Computed values

## cubic Zr4Fe7Ge6 [Im-3m]
PBEsol+DMFT results
largest lasting magnetic moment of any d shell in the paramagnetic regime: 1.064 μ_B
highest instantaneous on-site magnetic moment of the d electrons: 2.022 μ_B
ratio of the quasiparticle effective mass to the band mass: 2.363

## tetragonal Ta6VRu [I4/mmm]
PBEsol+DMFT results
largest lasting magnetic moment of any d shell in the paramagnetic regime: 0.545 μ_B
highest instantaneous on-site magnetic moment of the d electrons: 1.897 μ_B
ratio of the quasiparticle effective mass to the band mass: 1.192